Simulation summary

| Compound | Space group | Case | Functional | Remark | Result |
|---|---|---|---|---|---|
| Nb3Au | Pm-3n | -1.5% biaxial strain in the (111) plane | PET-OMat-S (machine-learned potential) | - | ΔE vs. the undeformed cell 1.978 meV atom⁻¹; ⟨σ∥⟩ (tension positive) -1.341 GPa |
| MoS4Te4W3 | No. 156 | -1% biaxial strain in the (0001) plane | PET-OMAD-S+D3(BJ) (machine-learned potential) | - | ΔE vs. the undeformed cell 2.823 meV atom⁻¹; ⟨σ∥⟩ (tension positive) -2.345 GPa |
| AlNbO4 | No. 119 | +2% biaxial strain in the (001) plane, other dimensions held | DFT-r2SCAN | - | ΔE vs. the undeformed cell 12.73 meV atom⁻¹; ⟨σ∥⟩ (tension positive) 8.931 GPa |
| O2SeY2 | No. 164 | +3.6% biaxial strain in the (0001) plane | PET-OMat-S (machine-learned potential) | - | ΔE vs. the undeformed cell 25.90 meV atom⁻¹; ⟨σ∥⟩ (tension positive) 6.124 GPa |
| CaCdS4Zn2 | No. 38 | +0.75% uniaxial strain along [100] | DFT-PBEsol | - | ΔE vs. the undeformed cell 0.241 meV atom⁻¹; tension-positive uniaxial stress 0.446 GPa |
| MnFe2ZnN | P4/mmm | +2% biaxial strain in the (110) plane, other dimensions held | PET-OMat-S (machine-learned potential) | - | ΔE vs. the undeformed cell 5.859 meV atom⁻¹; ⟨σ∥⟩ (tension positive) 4.148 GPa |
| As5BGa4 | No. 119 | -1% uniaxial strain along [100] | GFN1-xTB (tight binding) | - | ΔE vs. the undeformed cell 0.668 meV atom⁻¹; tension-positive uniaxial stress -1.007 GPa |
| AlN2Sc | No. 12 | -1.5% biaxial strain in the (100) plane | SevenNet-l3i5 (machine-learned potential) | - | ΔE vs. the undeformed cell 7.201 meV atom⁻¹; ⟨σ∥⟩ (tension positive) -7.761 GPa |
| GeSi7 | No. 8 | -2.4% biaxial strain in the (001) plane, other dimensions held | DFT-PBEsol | - | ΔE vs. the undeformed cell 17.14 meV atom⁻¹; ⟨σ∥⟩ (tension positive) -5.857 GPa |
| CdMgSSe | R3m | -0.75% biaxial strain in the (0001) plane | MS-PBEl | - | ΔE vs. the undeformed cell 1.125 meV atom⁻¹; ⟨σ∥⟩ (tension positive) -0.692 GPa |
| AgF | P63/mmc | +2.4% biaxial strain in the (0001) plane, other dimensions held | DFT-r2SCAN | - | ΔE vs. the undeformed cell 6.271 meV atom⁻¹; ⟨σ∥⟩ (tension positive) 2.790 GPa |
| O5Ta2 | No. 65 | -1% biaxial strain in the (001) plane | DFT-r2SCAN | - | ΔE vs. the undeformed cell 5.412 meV atom⁻¹; ⟨σ∥⟩ (tension positive) -6.448 GPa |
| Ga2In3N8Sc3 | No. 10 | +1.2% biaxial strain in the (010) plane | r2SCAN+D3(BJ)+SOC | - | ΔE vs. the undeformed cell 4.277 meV atom⁻¹; ⟨σ∥⟩ (tension positive) 4.976 GPa |
| Ge5SSeTe3 | No. 8 | -1% biaxial strain in the (001) plane | DFT (LDA) | - | ΔE vs. the undeformed cell 1.212 meV atom⁻¹; ⟨σ∥⟩ (tension positive) -0.831 GPa |
| PbSe6Sn5 | No. 12 | +1.2% shear strain between [001] and [010] | PET-OMat-S (machine-learned potential) | - | ΔE vs. the undeformed cell 0.304 meV atom⁻¹; τ 0.292 GPa |
| CLiSc | No. 216 | +2% uniaxial strain along [111], other dimensions held | DFT-r2SCAN | - | ΔE vs. the undeformed cell 2.315 meV atom⁻¹; tension-positive uniaxial stress 3.248 GPa |
| geikielite (MgO3Ti) | No. 148 | -2.4% uniaxial strain along [1-100] | AM05 | - | ΔE vs. the undeformed cell 4.729 meV atom⁻¹; tension-positive uniaxial stress -6.119 GPa |
| BiO2Y2 | No. 139 | +4.5% uniaxial strain along [100] | PET-OMat-S (machine-learned potential) | - | ΔE vs. the undeformed cell 13.45 meV atom⁻¹; tension-positive uniaxial stress 5.617 GPa |
| GeSi2 | Imma | -1% uniaxial strain along [010] | DFT (LDA) | - | ΔE vs. the undeformed cell 1.007 meV atom⁻¹; tension-positive uniaxial stress -1.570 GPa |
| alpha-MoTe2 | - | +1.5% uniaxial strain along [1-100] | rev-vdW-DF2 | - | ΔE vs. the undeformed cell 1.913 meV atom⁻¹; tension-positive uniaxial stress 1.626 GPa |
| MgCN2 | R-3m | -0.8% uniaxial strain along [11-20] | PET-MAD-S 1.6 (machine-learned potential) | - | ΔE vs. the undeformed cell 0.282 meV atom⁻¹; tension-positive uniaxial stress -1.047 GPa |
| CdN2Si | No. 122 | +2.4% biaxial strain in the (001) plane | SOGGA | - | ΔE vs. the undeformed cell 7.981 meV atom⁻¹; ⟨σ∥⟩ (tension positive) 4.496 GPa |
| BaO7Te2Zn | No. 40 | -1% biaxial strain in the (001) plane | DFT-r2SCAN | - | ΔE vs. the undeformed cell 1.842 meV atom⁻¹; ⟨σ∥⟩ (tension positive) -2.107 GPa |
| AsGa3InNP2 | No. 25 | -1.5% biaxial strain in the (001) plane | MACE-MPA-0 (machine-learned potential) | - | ΔE vs. the undeformed cell 2.833 meV atom⁻¹; ⟨σ∥⟩ (tension positive) -1.509 GPa |
| W2S3Te | P3m1 | -1% uniaxial strain along [11-20] | r2SCAN+D3(BJ) | - | ΔE vs. the undeformed cell 1.360 meV atom⁻¹; tension-positive uniaxial stress -2.252 GPa |
| K2NiF4-type F4MgRb2 | - | +2% uniaxial strain along [100] | MACE-MPA-0 (machine-learned potential) | - | ΔE vs. the undeformed cell 1.217 meV atom⁻¹; tension-positive uniaxial stress 1.114 GPa |
| AuPS2 | No. 6 | +1% biaxial strain in the (100) plane | rVV10 | - | ΔE vs. the undeformed cell 1.561 meV atom⁻¹; ⟨σ∥⟩ (tension positive) 1.086 GPa |
| In2SSn | No. 122 | -0.75% biaxial strain in the (001) plane | DFT-r2SCAN | - | ΔE vs. the undeformed cell 0.555 meV atom⁻¹; ⟨σ∥⟩ (tension positive) -0.391 GPa |
| GaSSeTl | No. 12 | -3% uniaxial strain along [100] | rVV10 | - | ΔE vs. the undeformed cell 2.506 meV atom⁻¹; tension-positive uniaxial stress -0.967 GPa |
| Te4Sb3AsCl4 | Cm | -3% biaxial strain in the (001) plane, other dimensions held | rVV10 | - | ΔE vs. the undeformed cell 10.90 meV atom⁻¹; ⟨σ∥⟩ (tension positive) -2.036 GPa |
| W | - | +2.25% uniaxial strain along [110], other dimensions held | PET-MAD-S 1.6 (machine-learned potential) | - | ΔE vs. the undeformed cell 9.390 meV atom⁻¹; tension-positive uniaxial stress 8.343 GPa |
| α′-Ag3In | - | -0.5% uniaxial strain along [111] | AM05 | doubtful: the k-mesh, or the interpolation on it, may be too coarse | ΔE vs. the undeformed cell 0.055 meV atom⁻¹; tension-positive uniaxial stress -0.297 GPa |